formula, space group, case, theory, result
nickel zirconium tin oxide (NiZrSnO6), #182, -, r²SCAN+U+rVV10, volume 11.1 Å³/atom
Se2Te, #5, -, r²SCAN+D4, calculated least direct gap 0.96 eV
zirconium niobium oxide (ZrNbO4), #113, -, r2SCAN, bulk modulus 230 GPa
vanadium manganese carbide (VMn7C), #123, (111) slab, r2SCAN, surface energy 1.74 J/m2